Relaxed structures from a DFT study of Ni on Si's site at the Si core of the Frank partial of vacancy type in SiC (P63mc)

They can include metastable forms and reference structures, such as a clean host or a free molecule. Learned potentials proposed many of the starting structures, and made any amorphous part.

The defect in the dipole's cell (C360NiSi359), relaxed in r2SCAN:
720
Lattice="15.9459 -19.0004 0.0069 16.0182 19.0004 0.1043 0 0 12.3107" pbc="T T T"
C 15.934 -9.076 0.032
Si 19.472 -8.435 0.048
C 21.252 -8.996 0.052
C 14.196 -6.49 0.05
C 19.48 -6.547 0.07
Si 15.981 -5.931 0.067
Si 21.234 -5.866 0.072
C 16.032 -4.06 0.102
C 21.251 -4 0.09
C 10.711 -3.709 0.067
Si 17.796 -3.438 0.106
Si 12.55 -3.337 0.102
C 17.877 -1.564 0.144
Si 21.345 -0.914 0.131
C 8.99 2.863 0.12
C 19.489 3.425 0.144
Si 21.243 3.999 0.129
Si 16.034 4.057 0.149
C 10.689 5.604 0.116
Si 7.117 5.745 0.067
C 16.011 5.931 0.121
C 21.273 5.856 0.101
Si 12.458 6.375 0.118
Si 17.771 6.573 0.113
C 7.126 7.654 0.065
C 12.468 8.254 0.097
C 17.768 8.465 0.09
Si 10.659 8.682 0.087
Si 15.991 9.08 0.091
C 10.662 10.565 0.067
C 12.695 -1.512 0.183
Si 10.983 -0.871 0.234
Si 16.136 -0.935 0.156
C 16.132 0.931 0.188
Si 14.394 1.55 0.205
Si 19.532 1.557 0.2
C 14.296 3.41 0.16
Si 10.735 3.745 0.153
C 11.047 0.917 0.292
C 21.264 0.916 0.261
Si 9.226 1.023 0.398
Si 6.355 0.231 1.224
C 4.492 -0.357 1.347
C 25.188 0.469 1.314
C 7.999 -3.318 1.407
C 2.627 -2.901 1.447
Si 4.457 -2.306 1.42
Si 0.786 0.324 1.43
C 16.78 -16.753 1.473
C 18.616 -14.201 1.521
C 13.226 -14.044 1.505
Si 15.025 -13.492 1.517
Si 20.405 -13.519 1.549
C 15.038 -11.573 1.544
C 9.726 -11.111 1.52
Si 13.28 -10.83 1.539
C 7.944 -8.39 1.503
Si 11.512 -8.151 1.54
C 6.165 -5.675 1.478
Si 7.97 -5.225 1.463
Si 24.178 -1.074 1.534
C 30.887 -0.305 1.547
Si 27.142 0.56 1.524
C 6.349 2.285 1.48
Si 2.662 2.877 1.472
C 20.4 -11.588 1.575
Si 18.606 -10.997 1.562
C 18.598 -9.097 1.581
C 13.263 -8.936 1.557
C 23.924 -8.746 1.601
Si 16.829 -8.458 1.577
Si 22.118 -8.304 1.595
C 16.845 -6.568 1.603
C 22.119 -6.433 1.608
C 11.519 -6.268 1.557
Si 18.61 -5.937 1.612
Si 13.339 -5.834 1.591
Si 23.866 -5.704 1.598
C 18.649 -4.063 1.639
C 13.399 -3.984 1.636
C 23.846 -3.877 1.596
Si 15.184 -3.419 1.646
Si 20.399 -3.404 1.638
Si 9.818 -3.012 1.609
Si 25.493 -2.958 1.588
C 29.105 -2.929 1.574
C 27.352 2.517 1.576
Si 29.178 3.022 1.585
Si 8.039 3.306 1.632
Si 23.879 3.742 1.589
C 8.029 5.217 1.618
C 23.93 5.616 1.596
Si 25.745 5.983 1.608
Si 9.777 6.097 1.646
Si 20.417 6.508 1.641
C 9.796 7.982 1.629
Si 7.981 8.374 1.606
C 15.123 8.424 1.634
C 20.418 8.39 1.622
Si 23.994 8.718 1.611
Si 13.328 8.943 1.631
Si 18.656 9.078 1.625
C 13.317 10.844 1.61
C 18.641 10.977 1.607
Si 11.509 11.302 1.604
Si 22.202 11.414 1.603
Si 16.858 11.634 1.605
C 11.493 13.221 1.593
C 16.841 13.557 1.586
Si 13.216 14.093 1.585
Si 18.638 14.174 1.579
Si 14.969 16.757 1.561
C 15.281 -1.554 1.693
C 20.497 -1.542 1.676
Si 13.553 -0.916 1.72
Si 18.736 -0.936 1.687
C 18.711 0.93 1.741
Si 16.968 1.563 1.726
C 11.682 3.321 1.704
C 16.9 3.439 1.691
C 22.078 3.368 1.665
Si 13.412 3.99 1.694
Si 18.645 4.058 1.683
C 13.372 5.842 1.662
C 18.642 5.933 1.655
Si 15.126 6.537 1.656
C 9.952 -1.18 1.802
C 13.573 0.926 1.753
Si 11.832 1.506 1.806
Si 22.17 1.537 1.785
C 8.767 -0.069 2.045
C 7.283 -0.559 2.611
Si 7.181 -2.51 2.901
Si 3.565 0.305 2.92
Ni 24.308 1.129 2.906
C 14.039 -16.692 3.012
Si 15.871 -16.099 3.018
C 15.911 -14.174 3.05
Si 12.365 -13.318 3.049
Si 8.846 -7.852 3.041
C 8.833 -5.951 3.02
Si 5.313 -4.947 3.009
C 5.346 -3.003 2.969
C 1.717 -0.324 2.958
C 3.585 2.237 3.002
Si 5.404 2.908 3.028
Si 17.71 -13.557 3.064
C 17.715 -11.637 3.094
C 12.374 -11.398 3.072
Si 15.94 -10.971 3.088
Si 21.264 -10.885 3.122
Si 10.631 -10.578 3.062
C 15.935 -9.075 3.109
C 21.253 -8.995 3.129
C 10.598 -8.683 3.072
Si 14.177 -8.369 3.101
Si 19.473 -8.435 3.126
Si 24.796 -8.038 3.141
C 14.196 -6.49 3.127
C 19.483 -6.546 3.147
C 24.796 -6.163 3.138
Si 15.982 -5.931 3.144
Si 10.661 -5.573 3.095
Si 26.514 -5.26 3.136
C 10.71 -3.709 3.144
Si 23 -3.317 3.141
C 26.481 -3.312 3.129
Si 28.158 -2.318 3.108
C 23.171 -1.421 3.126
C 28.054 -0.264 3.06
Si 29.956 0.358 3.083
C 24.67 3.025 3.119
Si 26.509 3.262 3.132
C 5.382 4.871 3.08
C 26.58 5.213 3.143
Si 7.117 5.746 3.144
Si 23.08 6.317 3.14
C 7.126 7.654 3.143
C 23.078 8.196 3.148
C 10.661 10.567 3.144
C 21.304 10.845 3.144
C 15.973 10.983 3.148
Si 14.174 11.555 3.144
Si 19.539 11.587 3.142
C 14.146 13.497 3.126
C 19.528 13.507 3.122
Si 15.928 14.19 3.121
C 15.902 16.118 3.101
Si 17.726 16.751 3.088
Si 21.237 -5.865 3.151
C 16.033 -4.06 3.179
C 21.259 -3.997 3.169
Si 17.796 -3.438 3.183
Si 12.55 -3.337 3.179
C 17.878 -1.564 3.22
Si 16.137 -0.936 3.233
Si 21.376 -0.914 3.214
C 8.99 2.863 3.197
C 14.298 3.41 3.237
C 19.501 3.424 3.225
Si 10.735 3.745 3.231
Si 21.257 3.989 3.219
Si 16.036 4.057 3.226
C 10.689 5.604 3.193
C 21.279 5.848 3.182
C 16.012 5.931 3.198
Si 12.458 6.376 3.196
Si 17.772 6.572 3.19
C 12.467 8.255 3.174
C 17.768 8.464 3.168
Si 10.659 8.683 3.165
Si 21.323 8.954 3.156
Si 15.991 9.08 3.168
C 12.694 -1.512 3.261
Si 10.983 -0.871 3.311
C 16.134 0.93 3.264
C 21.354 0.923 3.337
Si 14.396 1.55 3.281
Si 19.576 1.56 3.276
C 11.046 0.917 3.37
Si 9.226 1.023 3.475
Si 6.355 0.231 4.301
C 4.492 -0.357 4.425
Si 7.97 -5.224 4.541
C 7.999 -3.317 4.484
C 2.627 -2.901 4.525
Si 4.456 -2.305 4.497
Si 0.788 0.324 4.508
C 25.344 0.435 4.523
Si 2.663 2.877 4.549
C 16.782 -16.753 4.551
C 18.617 -14.2 4.599
C 13.231 -14.04 4.583
Si 15.028 -13.489 4.593
Si 20.405 -13.518 4.626
C 15.039 -11.571 4.621
C 9.728 -11.107 4.599
Si 18.606 -10.997 4.64
Si 13.281 -10.829 4.614
C 13.264 -8.935 4.632
C 7.944 -8.389 4.58
Si 11.512 -8.151 4.616
C 11.519 -6.268 4.634
C 6.165 -5.674 4.555
C 29.108 -2.929 4.65
Si 24.246 -1.065 4.638
C 30.893 -0.305 4.624
Si 27.208 0.527 4.599
C 6.349 2.285 4.558
Si 14.972 16.757 4.638
C 20.401 -11.588 4.652
C 18.598 -9.096 4.658
C 23.924 -8.746 4.679
Si 16.829 -8.458 4.654
Si 22.118 -8.304 4.673
C 16.845 -6.568 4.68
C 22.12 -6.434 4.687
Si 18.611 -5.936 4.689
Si 13.339 -5.834 4.668
Si 23.867 -5.706 4.681
C 18.651 -4.062 4.715
C 13.399 -3.984 4.713
C 23.852 -3.881 4.68
Si 15.184 -3.419 4.723
Si 20.401 -3.401 4.714
Si 9.818 -3.012 4.686
Si 25.502 -2.97 4.681
C 20.503 -1.538 4.747
C 27.375 2.514 4.659
Si 29.188 3.025 4.662
Si 8.039 3.306 4.71
Si 23.88 3.775 4.667
C 8.029 5.218 4.696
C 23.932 5.634 4.671
C 13.372 5.842 4.739
C 18.643 5.932 4.732
Si 25.75 5.99 4.683
Si 9.777 6.097 4.724
Si 15.126 6.537 4.733
Si 20.418 6.507 4.719
C 9.797 7.982 4.706
Si 7.981 8.374 4.684
C 15.122 8.424 4.711
C 20.418 8.39 4.699
Si 23.994 8.719 4.688
Si 13.328 8.943 4.709
Si 18.656 9.078 4.702
C 13.317 10.844 4.687
C 18.641 10.977 4.685
Si 11.509 11.303 4.68
Si 22.202 11.415 4.681
Si 16.858 11.635 4.683
C 11.493 13.223 4.666
C 16.841 13.557 4.664
Si 13.217 14.094 4.662
Si 18.638 14.175 4.656
C 15.281 -1.554 4.769
Si 13.553 -0.916 4.797
Si 18.741 -0.937 4.759
C 13.573 0.926 4.829
C 18.725 0.929 4.805
Si 16.976 1.563 4.795
C 11.682 3.321 4.781
C 16.902 3.439 4.767
C 22.091 3.356 4.769
Si 13.412 3.99 4.771
Si 18.647 4.056 4.762
C 9.952 -1.18 4.879
Si 11.832 1.506 4.883
Si 22.214 1.515 4.948
C 8.766 -0.069 5.123
C 7.283 -0.559 5.688
Si 24.52 1.266 5.94
C 5.346 -3.002 6.047
Si 7.181 -2.51 5.978
C 1.718 -0.324 6.037
Si 3.565 0.306 5.998
C 14.044 -16.692 6.091
Si 15.873 -16.098 6.097
C 15.913 -14.172 6.127
Si 17.711 -13.556 6.141
Si 12.381 -13.3 6.126
Si 10.635 -10.573 6.139
C 10.599 -8.68 6.149
Si 8.846 -7.851 6.119
C 8.833 -5.95 6.097
Si 5.313 -4.947 6.087
C 28.087 -0.272 6.148
C 3.586 2.238 6.079
Si 5.404 2.908 6.105
C 17.716 -11.637 6.171
C 12.382 -11.386 6.151
Si 15.941 -10.97 6.165
Si 21.264 -10.885 6.199
C 15.935 -9.075 6.186
C 21.252 -8.996 6.207
Si 14.177 -8.369 6.178
Si 19.473 -8.435 6.203
Si 24.798 -8.04 6.219
C 14.196 -6.49 6.204
C 19.482 -6.546 6.225
C 24.8 -6.167 6.217
Si 15.982 -5.931 6.222
Si 21.236 -5.864 6.228
Si 10.661 -5.573 6.173
Si 26.521 -5.263 6.216
C 21.256 -3.997 6.246
C 10.71 -3.709 6.222
Si 22.993 -3.309 6.217
C 26.496 -3.331 6.212
Si 28.166 -2.325 6.19
C 23.159 -1.416 6.193
Si 29.968 0.355 6.168
C 24.703 3.09 6.192
Si 26.549 3.322 6.199
C 5.382 4.871 6.158
C 26.602 5.245 6.22
Si 7.117 5.746 6.222
Si 23.075 6.325 6.22
C 7.127 7.654 6.22
C 23.076 8.201 6.225
C 17.768 8.464 6.245
Si 10.659 8.682 6.242
Si 21.322 8.956 6.234
Si 15.991 9.08 6.246
C 10.663 10.566 6.221
C 21.304 10.847 6.222
C 15.973 10.983 6.226
Si 14.174 11.555 6.222
Si 19.538 11.587 6.22
C 14.146 13.496 6.204
C 19.528 13.508 6.199
Si 15.928 14.19 6.199
C 15.902 16.118 6.179
Si 17.727 16.752 6.166
C 16.033 -4.06 6.256
Si 17.797 -3.437 6.26
Si 12.55 -3.337 6.256
C 17.88 -1.563 6.294
C 12.694 -1.512 6.338
Si 16.138 -0.935 6.308
Si 21.364 -0.911 6.299
C 16.137 0.93 6.335
C 8.99 2.863 6.275
C 14.297 3.41 6.314
C 19.494 3.422 6.306
Si 10.735 3.745 6.308
Si 21.25 3.989 6.298
Si 16.035 4.057 6.303
C 10.689 5.604 6.271
C 16.011 5.93 6.275
C 21.275 5.85 6.26
Si 12.458 6.375 6.273
Si 17.771 6.572 6.267
C 12.468 8.254 6.252
Si 10.983 -0.871 6.388
C 11.046 0.917 6.447
C 21.291 0.916 6.436
Si 14.398 1.55 6.355
Si 19.554 1.553 6.363
Si 9.226 1.023 6.553
Si 6.355 0.231 7.38
C 4.492 -0.357 7.503
C 25.271 0.459 7.543
C 16.783 -16.752 7.63
C 6.165 -5.673 7.633
Si 7.97 -5.224 7.618
C 7.999 -3.317 7.562
C 2.627 -2.9 7.603
Si 4.456 -2.305 7.575
Si 0.79 0.324 7.588
C 6.349 2.286 7.636
Si 2.664 2.878 7.627
C 18.617 -14.2 7.677
C 13.233 -14.038 7.66
Si 15.031 -13.489 7.671
Si 20.405 -13.518 7.704
C 15.041 -11.57 7.699
C 20.401 -11.588 7.729
C 9.73 -11.1 7.676
Si 18.606 -10.997 7.717
Si 13.284 -10.824 7.693
C 18.597 -9.097 7.736
C 13.265 -8.931 7.71
Si 16.829 -8.458 7.732
C 7.944 -8.387 7.658
Si 11.513 -8.149 7.695
C 11.52 -6.266 7.712
Si 13.339 -5.834 7.746
C 29.112 -2.933 7.731
Si 24.231 -1.097 7.706
C 30.9 -0.306 7.706
Si 27.194 0.529 7.657
C 27.369 2.52 7.73
Si 29.189 3.026 7.738
Si 23.879 3.8 7.74
C 23.932 5.647 7.749
C 11.496 13.217 7.747
C 16.84 13.557 7.742
Si 13.218 14.091 7.741
Si 18.638 14.175 7.734
Si 14.974 16.756 7.718
C 23.924 -8.747 7.757
Si 22.118 -8.306 7.751
C 16.844 -6.568 7.758
C 22.117 -6.437 7.764
Si 18.609 -5.937 7.767
Si 23.865 -5.71 7.757
C 18.647 -4.064 7.793
C 13.4 -3.984 7.791
C 23.844 -3.89 7.754
Si 15.184 -3.418 7.8
Si 20.397 -3.404 7.792
Si 9.818 -3.012 7.764
Si 25.496 -2.972 7.753
C 15.281 -1.554 7.845
C 20.492 -1.544 7.828
Si 18.734 -0.936 7.839
Si 8.039 3.306 7.788
C 16.896 3.439 7.845
C 22.093 3.359 7.84
Si 13.412 3.99 7.848
Si 18.641 4.057 7.839
C 8.029 5.217 7.774
C 13.372 5.841 7.816
C 18.641 5.933 7.809
Si 25.754 6.002 7.761
Si 9.777 6.097 7.801
Si 15.126 6.537 7.811
Si 20.415 6.51 7.796
C 9.797 7.981 7.784
Si 7.982 8.374 7.761
C 15.123 8.424 7.789
C 20.417 8.392 7.776
Si 23.994 8.722 7.765
Si 13.329 8.942 7.786
Si 18.655 9.079 7.78
C 13.319 10.843 7.765
C 18.641 10.978 7.762
Si 11.51 11.3 7.759
Si 22.202 11.416 7.758
Si 16.857 11.635 7.761
Si 13.553 -0.916 7.874
C 13.574 0.926 7.905
C 18.701 0.928 7.889
Si 16.964 1.563 7.876
C 11.681 3.32 7.859
C 9.953 -1.18 7.957
Si 11.833 1.506 7.959
Si 22.174 1.514 8.021
C 8.767 -0.069 8.201
C 7.284 -0.559 8.766
Si 24.478 1.278 9.004
C 5.346 -3.002 9.125
Si 7.181 -2.51 9.056
C 1.717 -0.324 9.117
Si 3.565 0.306 9.077
C 14.041 -16.692 9.169
Si 15.872 -16.098 9.174
C 15.912 -14.173 9.206
Si 17.711 -13.556 9.219
Si 12.381 -13.299 9.203
C 17.716 -11.637 9.249
C 12.383 -11.385 9.228
Si 15.941 -10.97 9.244
Si 10.636 -10.57 9.218
C 10.599 -8.679 9.228
Si 8.846 -7.85 9.197
C 8.833 -5.95 9.175
Si 5.313 -4.947 9.164
C 28.064 -0.27 9.216
Si 29.96 0.356 9.241
C 3.586 2.237 9.158
Si 5.404 2.908 9.183
C 5.382 4.871 9.236
Si 17.727 16.751 9.245
Si 21.264 -10.886 9.277
C 15.935 -9.075 9.264
C 21.252 -8.997 9.284
Si 14.177 -8.368 9.257
Si 19.472 -8.435 9.281
Si 24.798 -8.04 9.297
C 14.196 -6.489 9.283
C 19.48 -6.547 9.303
C 24.799 -6.169 9.295
Si 15.981 -5.931 9.3
Si 21.234 -5.866 9.305
Si 10.661 -5.573 9.251
Si 26.52 -5.265 9.293
C 16.031 -4.06 9.334
C 21.252 -4 9.323
C 10.711 -3.708 9.3
Si 17.794 -3.438 9.338
Si 12.551 -3.337 9.334
Si 22.989 -3.316 9.291
C 26.492 -3.335 9.288
Si 28.159 -2.33 9.265
C 23.151 -1.422 9.267
C 24.697 3.096 9.258
Si 26.543 3.324 9.275
C 26.601 5.247 9.296
C 10.689 5.604 9.348
Si 7.117 5.745 9.3
C 21.274 5.854 9.336
Si 23.074 6.33 9.297
Si 17.77 6.573 9.345
C 7.126 7.654 9.298
C 23.076 8.205 9.303
C 12.468 8.254 9.33
C 17.768 8.465 9.323
Si 10.66 8.682 9.32
Si 21.321 8.958 9.311
Si 15.991 9.08 9.323
C 10.663 10.564 9.3
C 21.304 10.848 9.3
C 15.973 10.983 9.304
Si 14.174 11.554 9.3
Si 19.538 11.588 9.298
C 14.146 13.496 9.283
C 19.528 13.508 9.277
Si 15.928 14.189 9.278
C 15.902 16.118 9.259
C 17.873 -1.565 9.373
C 12.695 -1.511 9.416
Si 16.134 -0.935 9.386
Si 21.356 -0.914 9.373
C 16.128 0.93 9.416
Si 14.392 1.55 9.435
Si 19.537 1.553 9.439
C 8.991 2.863 9.353
C 14.294 3.41 9.392
C 19.491 3.423 9.381
Si 10.735 3.745 9.386
Si 21.247 3.993 9.37
Si 16.032 4.058 9.381
C 16.01 5.931 9.353
Si 12.458 6.375 9.351
Si 10.984 -0.871 9.466
C 11.048 0.917 9.524
C 21.269 0.915 9.512
Si 9.226 1.023 9.63
Si 6.355 0.231 10.457
C 8 -3.317 10.64
C 4.492 -0.357 10.581
C 25.253 0.456 10.58
C 16.78 -16.753 10.708
C 13.231 -14.04 10.738
Si 15.029 -13.49 10.749
C 7.944 -8.388 10.736
C 6.165 -5.674 10.711
Si 7.97 -5.224 10.696
C 2.627 -2.901 10.681
Si 4.457 -2.305 10.653
Si 0.785 0.324 10.666
Si 27.176 0.53 10.727
C 6.349 2.285 10.713
Si 2.662 2.877 10.705
C 18.616 -14.201 10.755
Si 20.405 -13.519 10.782
C 15.04 -11.571 10.777
C 20.4 -11.588 10.808
C 9.73 -11.101 10.753
Si 18.606 -10.997 10.795
Si 13.284 -10.825 10.771
C 18.597 -9.097 10.814
C 13.265 -8.932 10.789
C 23.924 -8.747 10.834
Si 16.828 -8.458 10.81
Si 22.117 -8.306 10.828
Si 11.512 -8.15 10.774
C 16.843 -6.569 10.835
C 22.117 -6.438 10.842
C 11.519 -6.267 10.79
Si 18.608 -5.938 10.844
Si 13.339 -5.834 10.824
Si 23.864 -5.711 10.833
C 23.841 -3.891 10.831
Si 9.818 -3.012 10.842
Si 25.492 -2.973 10.827
C 29.106 -2.93 10.81
Si 24.222 -1.101 10.773
C 30.884 -0.306 10.785
C 27.362 2.518 10.805
Si 29.184 3.024 10.815
Si 23.876 3.801 10.812
C 23.931 5.647 10.825
Si 25.753 6.001 10.839
Si 7.982 8.374 10.839
Si 23.994 8.72 10.845
C 13.318 10.843 10.843
C 18.641 10.978 10.84
Si 11.51 11.3 10.837
Si 22.202 11.415 10.836
Si 16.857 11.635 10.839
C 11.494 13.217 10.826
C 16.84 13.557 10.82
Si 13.216 14.091 10.82
Si 18.638 14.174 10.812
Si 14.968 16.756 10.796
C 18.645 -4.065 10.871
C 13.399 -3.984 10.869
Si 15.184 -3.419 10.879
Si 20.393 -3.406 10.868
C 15.281 -1.554 10.925
C 20.482 -1.545 10.902
Si 18.727 -0.937 10.915
Si 8.039 3.306 10.865
C 11.681 3.32 10.937
C 16.894 3.44 10.922
C 22.088 3.364 10.91
Si 13.412 3.99 10.927
Si 18.639 4.059 10.914
C 8.029 5.217 10.851
C 13.372 5.841 10.895
C 18.64 5.934 10.887
Si 9.777 6.096 10.879
Si 15.126 6.537 10.889
Si 20.414 6.512 10.872
C 9.797 7.981 10.862
C 15.123 8.424 10.867
C 20.417 8.394 10.854
Si 13.329 8.942 10.864
Si 18.655 9.079 10.858
C 9.953 -1.18 11.035
Si 13.553 -0.916 10.953
C 13.573 0.926 10.986
C 18.692 0.928 10.968
Si 11.832 1.506 11.039
Si 16.957 1.563 10.955
Si 22.162 1.517 11.077
C 8.767 -0.069 11.278
C 7.284 -0.559 11.844
Si 7.181 -2.51 12.134
Si 24.463 1.272 12.051
C 14.033 -16.693 12.247
Si 5.313 -4.947 12.242
C 5.346 -3.003 12.202
C 1.716 -0.325 12.193
Si 3.565 0.305 12.153
C 3.585 2.237 12.235
Si 15.868 -16.099 12.252
C 15.909 -14.174 12.284
Si 17.71 -13.557 12.297
Si 12.377 -13.303 12.281
C 17.715 -11.638 12.327
C 12.381 -11.388 12.305
Si 15.939 -10.972 12.322
Si 10.634 -10.575 12.297
C 10.599 -8.682 12.306
Si 14.176 -8.369 12.336
Si 8.846 -7.851 12.275
C 8.833 -5.951 12.253
Si 10.661 -5.573 12.329
Si 28.15 -2.326 12.343
C 23.133 -1.42 12.335
C 28.022 -0.267 12.301
Si 29.947 0.358 12.323
Si 5.404 2.908 12.261
C 24.695 3.085 12.323
C 5.382 4.871 12.313
C 15.901 16.118 12.336
Si 17.726 16.751 12.322
Si 21.264 -10.885 12.355
Si 24.797 -8.04 12.375
C 24.798 -6.167 12.372
Si 26.518 -5.264 12.371
Si 22.985 -3.314 12.365
C 26.486 -3.332 12.365
Si 26.536 3.319 12.352
C 26.598 5.241 12.373
Si 23.077 6.319 12.379
C 23.077 8.198 12.383
Si 21.323 8.954 12.39
C 21.304 10.846 12.378
C 15.973 10.983 12.381
Si 14.174 11.555 12.378
Si 19.539 11.587 12.375
C 14.145 13.496 12.361
C 19.528 13.507 12.355
Si 15.928 14.189 12.355
